[r2SCAN+U] Li₂GeVO₅ (P4/nmm) (remark: the magnetic order is undecided): magnetic moment per atom = 0.00 μ_B/atom
[r2SCAN+rVV10] melilite-type Sr₂Ga₂GeO₇: magnetic moment per atom = 0.00 μ_B/atom
[r2SCAN] Ba₇Sr₈NbO₁₆ (R3̄m): computed electronic band gap = 0.34 eV
[r2SCAN] TiAg₂₀Au₁₅ (Pmm2): mean atomic volume = 17.4 Å^3/atom
[r2SCAN+rVV10] InTe (Fm3̄m): G = 16 GPa, modulus of elasticity in tension = 44 GPa
[PBEsol] α-PbO2-type GeO₂: G = 133 GPa, modulus of elasticity in tension = 337 GPa; vs measured: GeO2 (amorphous, vitreous): Young's modulus = 43.3 GPa (298 K); GeO2 (rutile, P42/mnm): shear modulus = 150.9 GPa (293 K, Hill average of single-crystal elastic constants, ultrasonic pulse)
[r2SCAN] YSc₂N₃ (C2/m): mean atomic volume = 12.5 Å^3/atom
[the study of a defect (r2SCAN+rVV10, against HSE06's band edges, with one trapped carrier's self-interaction removed)] monoclinic As₂Se₃, Zn on the As site (Zn_As): ΔH_f of the defect at E_F = E_VBM + E_g/2 in its most favorable growth limit = 0.97 eV
[r2SCAN+rVV10] Sr₃Zn₄Ge₄ (Immm): mean atomic volume = 22.0 Å^3/atom
[r2SCAN] YSi2 (P6/mmm), (10-11) surface: non-dissociative NH₃ adsorption energy with the r2SCAN functional = -0.94 eV
[HSE06] SrBeSbH (P3m1): computed electronic band gap = 1.96 eV
[r2SCAN+rVV10] TiCu₃(110) (Fm3̄m): work function φ = 4.48 eV